Compound, Symmetry, System, Functional, Remark, Result
AlB2-type CrB₂, -, "rhodium substituting for chromium (RhCr), 1 out of 8", DFT (r2SCAN), -, lattice constant a 2.995 Å; lattice constant c 3.075 Å; mean distance from the doped site to its 12 nearest neighbours 2.352 Å; change in volume per atom 1.725 %
monoclinic PbTi₃O₇, No. 11, "vanadium substituting for titanium (site 3 of 3), 1 out of 12", DFT (PBEsol), "doubtful: differences from other cells or methods may come from unequal k-meshes, smearings or other settings", largest spin moment on one atom 0.669 μB
SrS3, P-421m, -, DFT (LDA), -, calculated band gap 1.44 eV
monoclinic Hf₂NbSnS₈, No. 10, "2D sheet, layer count 2", r2SCAN+D3(BJ), -, cleavage energy 0.36 J/m²
monoclinic Cu₄Al₂InBS₈, No. 5, -, DFT (r2SCAN), -, calculated band gap 1.79 eV
monoclinic In₂Al₅As₅Sb₂, No. 8, "neutral antimony vacancy (VSb) (site 2 of 2), supercell of 42 atoms", DFT (PBEsol), "doubtful: the moment doesn't fit the electron count, so bands are partly filled on this k-mesh", calculated gap between filled and empty levels 0.000 eV
tetragonal ordered CdS₀.₈Te₀.₂, No. 119, "(100) face, 8.5-Å-thick slab", r2SCAN+rVV10, -, surface energy 0.50 J/m²
Cu2HgSnS2Se2, C2, "neutral Sn-on-Hg antisite, 32-atom cell, from the pure elements", DFT (r2SCAN), -, formation energy 0.55 eV
cubic Cr₄AgZnSe₈, No. 216, -, hybrid DFT (HSE06), -, calculated band gap 0.00 eV
Mg4In5Ga, -, "(001) film, about 14 Å thick (on the ordered crystal's own axes), with Pb for the outermost In", DFT (r2SCAN), -, density of states within about 0.2 eV of the Fermi level 0.413 states/eV per atom
TaNbCAs, P-6m2, "Ga substituting for As (next to 6 Nb), 1 in 8", DFT (r2SCAN), -, density of states within about 0.4 eV of the Fermi level 0.303 states/eV per atom
monoclinic In₅Ga₂P₅As₂, No. 8, "mercury substituting for indium (HgIn) (site 1 of 5), 1 out of 15", DFT (r2SCAN), -, lattice constant a 7.132 Å; lattice constant b 4.120 Å; lattice constant c 23.81 Å; mean distance from the doped site to its 4 nearest neighbours 2.552 Å; change in volume per atom -0.166 %